DFT-PBEsol gives a Sb_Si center in cubic strontium disilicide (1 in 16) an energy of substitution of 0.41 eV. PET-MAD-S 1.6 (machine-learned potential) gives a Zn_Ga center (site 3 of 5) in Ga₅AlP₄As₂ in #156 (1 in 15) an energy of substitution of 0.27 eV. rev-vdW-DF2 gives a Ga_Si center in FeSi-type ruthenium monosilicide (1 in 16) (remark: doubtful: it includes the strain energy of another functional's geometry) an energy of substitution of 0.69 eV. SevenNet-0 (machine-learned potential) gives a Li_Pb center (next to 5 S and 1 Te) in Pb₇S₅Te₂ in #2 (1 in 14) an energy of substitution of -0.88 eV. SevenNet-0 (machine-learned potential) predicts that Sb substituting for Se in Mg2HgS2Se in P3m1 (1 in 4) has an energy of substitution of 1.13 eV. DFT-PBEsol predicts that an Al_Sn center in SnSi₅C₆ in #156 (1 in 4) (remark: doubtful) has an energy of substitution of -2.17 eV. PBE+D3(BJ) gives a W_Mo center (next to 6 Te) in MoSeTe in #187 (1 in 8) an energy of substitution of 0.60 eV. DFT (LDA) predicts that N substituting for C in C in Fmmm (1 in 64) (remark: doubtful: it includes the strain energy of another functional's geometry) has an energy of substitution of -0.09 eV. MACE-MPA-0 (machine-learned potential) gives Pb substituting for Li in ilmenite-type LiNbO3 in R-3 (1 in 8) an energy of substitution of 2.74 eV. DFT (LDA) gives a Cl_S center in 2H-tungsten(IV) sulfide in #194 (under +2% of biaxial strain in the (0001) plane, 1 in 16) (remark: doubtful: it includes the strain energy of another functional's geometry) an energy of substitution of 1.42 eV. MACE-MPA-0 (machine-learned potential) gives Sn substituting for As (site 1 of 2) in Al5P3As2 in R3m (1 in 6) an energy of substitution of 1.94 eV. DFT (LDA) predicts that a Si_Sb center in zincblende indium monoantimonide in #216 (1 in 16) (remark: doubtful: it includes the strain energy of another functional's geometry) has an energy of substitution of 0.87 eV. DFT-PBEsol gives a P_S center in a sheet of MoS₂ (moly disulfide) (1 in 24) an energy of substitution of 2.09 eV. PET-OMat-S (machine-learned potential) gives a Nb_Mo center in MoCoSi in #216 (1 in 8) an energy of substitution of -1.21 eV. PBE+D3(BJ) gives an I_Se center in Hg₃SeTe₂ in #119 (1 in 5) (remark: doubtful: it includes the strain energy of another functional's geometry) an energy of substitution of -0.26 eV. DFT-r2SCAN gives Hf substituting for Nb in NbMoN2 in Pmm2 (1 in 8) (remark: doubtful) an energy of substitution of -1.19 eV.